Cr6Ga3CN2 (Cmcm) by r2SCAN meta-GGA → G-modulus 107 GPa, elastic modulus (E) 258 GPa
Y₄CoPd₁₁ (I4/mmm, No. 139) by r2SCAN meta-GGA → G-modulus 56 GPa, elastic modulus (E) 147 GPa